Computed values

MoF$_{6}$* + H* → MoF$_{5}$* + HF* on Mo(110) by RPBE//rev-vdW-DF2 (remark: this method puts whole depositions too far uphill; an adsorbed state has a lower form, perhaps behind a barrier) → reaction energy (each species adsorbed separately) -0.16 eV
Si(100) (2×1) reconstructed surface with every dimer atom capped by one H, reaction Si-H* + HfCpCl3 → Si-HfCl3* + CpH (HfCpCl3 = trichloro(cyclopentadienyl)hafnium), 1.18 nm² cell by HSE06-D3(BJ)//r²SCAN+rVV10 (remark: not checked against measurements) → reaction energy (from the separated reactants to the adsorbed products) 0.80 eV, reaction energy (from the separated reactants to the separated products) 1.24 eV, desorption energy of the gaseous product 0.44 eV
dissociation of adsorbed RuH(PF$_{3}$)$_{3}$ into adsorbed Ru(PF$_{3}$)$_{3}$ and H on Ru(0001) by RPBE//rev-vdW-DF2 (remark: this method puts whole depositions too far uphill) → reaction energy (each species adsorbed separately) -0.12 eV
clean Cu(111), reaction HfCp(NMe2)3 → Hf(C5H5)(NMe2)2* + NMe2* (HfCp(NMe2)3 = (cyclopentadienyl)tris(dimethylamido)hafnium) at a full inhibitor layer of ethanol (bound by EtOH → C2H5O* + ½ H2; 4.7 per nm²), 1.48 nm² cell by rev-vdW-DF2//r²SCAN+rVV10 (remark: not checked against measurements; a surface atom is drawn up, over an unknown barrier; includes a rearrangement of the surface; the inhibitors move aside, over an unknown barrier) → reaction energy (from the separated reactants to the adsorbed products) 0.46 eV
Cl atom transfer from adsorbed MoOCl$_{2}$ to the Si-terminated (112) surface of tetragonal MoSi$_{2}$, leaving MoOCl* by RPBE//rev-vdW-DF2 (remark: this method puts whole depositions too far uphill) → reaction energy (each species adsorbed separately) -1.07 eV
clean Co(0001), reaction MoO2Cl2 → MoO2Cl* + Cl* at a full inhibitor layer of 3-hexyne (bound by hexyne → C6H9* + ½ H2; 3.4 per nm²), less one molecule per cell,, 1.47 nm² cell by r²SCAN+rVV10 (remark: not checked against measurements; the reference layer relaxed to a lower form) → reaction energy (from the separated reactants to the adsorbed products) -2.77 eV
CH$_{3}$N(C)CH$_{2}$CHCH$_{2}$* + O* → CH$_{3}$N(C)CH$_{2}$CCH$_{2}$* + OH* on Ni(111) by RPBE//rev-vdW-DF2 (remark: not checked against measurements) → reaction energy (each species adsorbed separately) 0.42 eV
the reaction CH3C(CH)NH* → CH3C(CH)N* + H* on Si-terminated CoSi2(111) by r²SCAN+rVV10//rev-vdW-DF2 (remark: not checked against measurements) → reaction energy (each species adsorbed separately) 0.25 eV